Formula, Symmetry, System, Theory, Remark, Result, lab value
Nb-Ga compound NbGa, "I4_1/amd, tetragonal", -, SOGGA, -, DOS near EF (about ±0.2 eV) 0.296 states/eV per atom, -
Mg-Pt-Pd compound Mg3PtPd, "Cmcm, orthorhombic", "(001) surface, thickness t = 9.1 Å", DFT-HSE06, -, DOS near EF (about ±0.2 eV) 0.311 states/eV per atom, -
titanium manganese antimonide TiMnSb, "P4/nmm, tetragonal", "(100) surface, thickness t = 10.2 Å", MS-PBEl, doubtful, DOS near EF (about ±0.2 eV) 0.537 states/eV per atom; near-EF spin polarization -1.35 %; largest local spin magnetic moment μ_spin 2.250 μ_B, -
Ba3SnN, P63/mmc, "(11-20) surface, 15.1 Å film", DFT-HSE06, -, DOS near EF (about ±0.2 eV) 0.714 states/eV per atom, -
VMo11, Immm, "(001) surface, 19.8 Å film", DFT-r2SCAN, -, DOS near EF (about ±0.2 eV) 0.648 states/eV per atom, -
Nb-Ir-Rh compound Nb5Ir4Rh, "P4/mmm, tetragonal", "(101) surface, thickness t = 11.2 Å", SG4, -, DOS near EF (about ±0.2 eV) 0.819 states/eV per atom, -
lanthanum nickel germanide LaNiGe3, "I4mm, tetragonal", "(100) surface, thickness t = 6.6 Å", DFT-r2SCAN, -, DOS near EF (about ±0.2 eV) 0.492 states/eV per atom, -
ZrBi, P4/nmm, "(101) surface, 13.4 Å film", DFT (LDA), -, DOS near EF (about ±0.2 eV) 0.699 states/eV per atom, -
UPt3, P63/mmc, -, mBEEF, -, DOS near EF (about ±0.2 eV) 1.196 states/eV per atom; near-EF spin polarization 70.03 %; largest local spin magnetic moment μ_spin 1.606 μ_B, "ordered moment = 0.02 μB (for U, neutron diffraction)"
SrSb2, P21/m, "(010) surface, 13.0 Å film", DFT-PBEsol, -, DOS near EF (about ±0.2 eV) 0.351 states/eV per atom, -
Au-Sn-Bi compound AuSnBi2, "Pmmn, orthorhombic", "(100) surface, thickness t = 3.9 Å", r2SCAN+SOC, doubtful, DOS near EF (about ±0.2 eV) 0.468 states/eV per atom, -
Co2GeMn2Si, "P-6m2, hexagonal", -, DFT-PBEsol, -, DOS near EF (about ±0.2 eV) 0.792 states/eV per atom; near-EF spin polarization -17.16 %; largest local spin magnetic moment μ_spin 2.215 μ_B, -
Hf-Cu-Ga compound Hf2CuGa, "Fm-3m, cubic", "(110) surface, thickness t = 9.2 Å", mBEEF, -, DOS near EF (about ±0.2 eV) 0.832 states/eV per atom, -
Ti-Pd-Cu compound TiPd7Cu4, "P-3m1, trigonal", "(10-10) surface, thickness t = 11.1 Å", DFT-HSE06, doubtful: the cell's symmetry or starting geometry may have kept it from a lower structure, DOS near EF (about ±0.2 eV) 0.314 states/eV per atom, -
CSiV3, "Cmcm, orthorhombic", -, DFT-HSE06, -, DOS near EF (about ±0.2 eV) 0.448 states/eV per atom, -
palladium silver sulfide PdAgS4, "P2/c, monoclinic", "(010) surface, thickness t = 3.9 Å", N12, -, DOS near EF (about ±0.2 eV) 0.423 states/eV per atom, -
Mg-In compound Mg2In7, "P-31m, trigonal", "(10-10) surface, thickness t = 10.3 Å", DFT-PBEsol, -, DOS near EF (about ±0.2 eV) 0.458 states/eV per atom, -
La-Y-Ga compound La4YGa5, "P4/mmm, tetragonal", "(101) surface, thickness t = 14.4 Å", r2SCAN+SOC, -, DOS near EF (about ±0.2 eV) 0.653 states/eV per atom, -
L21 AlNi2Sc(110) slab, -, thickness t = 6.3 Å, DFT-PBEsol, doubtful, DOS near EF (about ±0.2 eV) 0.686 states/eV per atom, -
Ca5Mg, P-6m2, "(11-20) surface, 3.8 Å film", DFT-r2SCAN, -, DOS near EF (about ±0.2 eV) 1.309 states/eV per atom, -
Sc-Fe-Rh compound Sc4FeRh3, "I4/mmm, tetragonal", -, DFT-HSE06, -, DOS near EF (about ±0.2 eV) 0.273 states/eV per atom, -
Sr-Pd-In-Sn compound Sr2PdIn2Sn4, "I4/mmm, tetragonal", "(101) surface, thickness t = 5.7 Å", r2SCAN+D3(BJ)-ATM, -, DOS near EF (about ±0.2 eV) 0.340 states/eV per atom, -
molybdenum aluminum carbide Mo2AlC, "R3m, rhombohedral", "(11-20) surface, thickness t = 7.5 Å", DFT-PBEsol, -, DOS near EF (about ±0.2 eV) 0.719 states/eV per atom, -
calcium manganese rhodium phosphide CaMnRhP2, "I-4m2, tetragonal", -, DFT-PBEsol, -, DOS near EF (about ±0.2 eV) 0.430 states/eV per atom; Voigt–Reuss–Hill shear modulus 88.53 GPa; E_VRH 212.7 GPa; second-order elastic constant C11 283.6 GPa; second-order elastic constant C12 95.50 GPa; second-order elastic constant C13 60.73 GPa, -
La-Ag-Zn compound LaAgZn2, "Fm-3m, cubic", -, HISS, -, DOS near EF (about ±0.2 eV) 0.326 states/eV per atom; average vF 5.521 10⁵ m/s, -
manganese tin selenide MnSnSe4, "C2/m, monoclinic", "two-dimensional crystal, N = 2 layers", rVV10, -, DOS near EF (about ±0.2 eV) 0.330 states/eV per atom; near-EF spin polarization 12.75 %; largest local spin magnetic moment μ_spin 2.951 μ_B, -
LaYAsSb, R3m, "(11-20) surface, 10.8 Å film", DFT-PBEsol, -, DOS near EF (about ±0.2 eV) 0.379 states/eV per atom, -
Nb-Ru compound Nb2Ru, -, "thin film exposing the (001) face, about 10 Å thick, with vanadium in place of the outermost niobium", PBEsol+SOC, -, DOS near EF (about ±0.2 eV) 1.175 states/eV per atom; largest local spin magnetic moment μ_spin 1.837 μ_B; maximum magnitude of the site-projected orbital moment 0.014 μ_B, -
Sc-Ag-Zn compound ScAgZn2, "F-43m, cubic", "(110) surface, thickness t = 6.8 Å", HSE03, -, DOS near EF (about ±0.2 eV) 0.461 states/eV per atom, -
Y-Ru-Ag compound Y5RuAg4, -, "thin film exposing the (101) face, ~10 Å thick, indexed on the ordered crystal's axes", DFT-HSE06, -, DOS near EF (about ±0.2 eV) 0.602 states/eV per atom, -
Ru4PdSi5, P4/mmm, "(110) surface, 6.2 Å film", DFT-PBEsol, -, DOS near EF (about ±0.2 eV) 0.507 states/eV per atom, -
Fe-Ir-Ni compound Fe2Ir5Ni2, -, "thin film exposing the (001) face, ~11 Å thick, indexed on the ordered crystal's axes", DFT-r2SCAN, not the ground state, DOS near EF (about ±0.2 eV) 1.009 states/eV per atom; near-EF spin polarization -8.66 %; largest local spin magnetic moment μ_spin 3.247 μ_B, -